Calculated properties

[Zn(NH3)3(H2O)3]2+ in water, geometry: octahedral, multiplicity: 1 by B3LYP-D4/C-PCM with 12 explicit outer waters => mean length of the Zn–ammine bonds 2.142 Å, Zn–water bond distance (avg.) 2.227 Å, total number of HBs donated to the outer solvating waters 7, number of H-bonds accepted from outer-shell waters 2
[Zn(NH3)2(OH)(H2O)2]⁺(aq), triangular bipyramid, multiplicity 1 by B3LYP-D4/C-PCM with 12 explicit outer waters => mean length of the Zn–ammine bonds 2.069 Å, average Zn–OH bond length 1.977 Å, Zn–water bond distance (avg.) 2.245 Å, total number of HBs donated to the outer solvating waters 7, number of H-bonds accepted from outer-shell waters 2